{"compound": "Ta3Nb2O11ClF", "space_group": "Cmcm", "method": "r2SCAN+D4", "largest atomic moment [μB]": 0.20, "magnetisation [T]": 0.00, "size of the spin polarisation at Fermi level [%]": 0.00, "lead of parallel spins over the best other order [meV per magnetic atom]": -16.4}
{"compound": "Y5Ni2", "space_group": "C2/c, No. 15", "system": "(201) surface, spin polarization neglected", "method": "r2SCAN", "surface energy [J/m²]": 1.2}